HSE gives vanadium at the Hf position in HfPtZn (P6̄2m, #189) (dopant: V, 16.7%) a density of states within about 0.4 eV of the Fermi level of 0.431 states/eV per atom, a spin polarisation near the Fermi level of -11.54 %, a net spin moment of the cell of 2.614 μB and a largest spin moment on one atom of 2.397 μB.

PET-OMat-S (machine-learned potential) gives a Cu_Fe center (site 2 of 3) in Fe₃Pt₄Ni (Pmma, #51) (1 of 12 replaced) a substitution energy of 0.1 eV.

HSE gives an Al_Ga center (site 1 of 2) in In₂GaAs₃ (R3, #146) (1 of 4 replaced) (remark: doubtful: it includes the strain energy of another functional's geometry) a substitution energy of -0.4 eV.

MACE-MPA-0 (machine-learned potential) gives Rb2In2As2O (C2/m) a volume of 28 Å³ per atom.